Simulation summary

WSeTe (No. 36); B3LYP (remark: doubtful: it includes the strain energy of another functional's geometry); E − E(Pnnm ordering) 21.53 meV atom⁻¹